1. Li2BiSbO6 (R3): DFT (PBE) maximum phonon frequency at Γ (simulation cell) 597.4 1/cm, formation energy referenced to the R-3 phases of LiBiO3 and LiSbO3 3.315 meV per atom
2. Co4NiPt3B4 (Amm2): PET-OMat-S (machine-learned potential) maximum phonon frequency at Γ (simulation cell) 575.1 1/cm
3. Na2AuAs (Cmcm): PET-OMat-S (machine-learned potential) maximum phonon frequency at Γ (simulation cell) 221.7 1/cm
4. double perovskite Sr2LiReO6 (Fm-3m): DFT (PBE) maximum phonon frequency at Γ (simulation cell) 811.3 1/cm
5. K3S2O (P3): DFT (PBE) maximum phonon frequency at Γ (simulation cell) 680.8 1/cm
6. zinc-blende CdTe (F-43m): DFT (PBE) maximum phonon frequency at Γ (simulation cell) 149.4 1/cm
7. BaSrZr2O6 (Imm2): MACE-MPA-0 (machine-learned potential) maximum phonon frequency at Γ (simulation cell) 740.9 1/cm, formation energy referenced to the Imma phases of SrZrO3 and BaZrO3 9.136 meV per atom
8. HfSnSiGeO8 (Cm): DFT (PBE) maximum phonon frequency at Γ (simulation cell) 797.8 1/cm
9. Sn4SSe2Te (Pmmm): PET-OMat-S (machine-learned potential) maximum phonon frequency at Γ (simulation cell) 155.3 1/cm
10. NaLiH2 (P4/mmm): r²SCAN+D3(BJ)-ATM maximum phonon frequency at Γ (simulation cell) 1067 1/cm, formation energy referenced to the Fm-3m phases of NaH and LiH 64.91 meV per atom
11. cubic RbZnF3: DFT (PBE) maximum phonon frequency at Γ (simulation cell) 457.9 1/cm
12. Cs8BaPbBr12 (R-3): DFT (PBE) maximum phonon frequency at Γ (simulation cell) 119.4 1/cm, formation energy referenced to the R-3c phases of Cs4PbBr6 and Cs4BaBr6 0.159 meV per atom, Voigt–Reuss–Hill shear modulus 4.94 GPa, E_VRH 12.66 GPa, Poisson's ratio (Hill) 0.282, polycrystalline longitudinal sound velocity 2.059 km s⁻¹
13. BaSr3F4I4 (I4mm): DFT (PBE) maximum phonon frequency at Γ (simulation cell) 292.5 1/cm
14. NaLiCl2 (P4/mmm): revPBE+D3(BJ) (remark: doubtful) maximum phonon frequency at Γ (simulation cell) 281.1 1/cm
15. LaLuTa2O8 (P2): MACE-MPA-0 (machine-learned potential) maximum phonon frequency at Γ (simulation cell) 772.1 1/cm, formation energy referenced to the P2/c phases of LuTaO4 and LaTaO4 26.92 meV per atom
16. Al3InSb4 (P-43m): DFT (PBE) maximum phonon frequency at Γ (simulation cell) 311.0 1/cm, formation energy referenced to the F-43m phases of AlSb and InSb 8.360 meV per atom